First-principles data

Within r2SCAN+rVV10, one Ar atom in a-SiCN:H with 39 at.% H (modeled as Si₃₆N₂₂C₂₈H₅₄) (TS geometry at one supercell's bottleneck, centred 2.02 Å from the nearest atom of the empty host, with a closest Ar–H contact of 2.22 Å) (remark: the glass is a bond-switching model) is found to have a net charge on the Ar atom by Bader partitioning of -0.02 e, a maximum host-atom displacement of 0.51 Å and a host strain energy of 0.25 eV.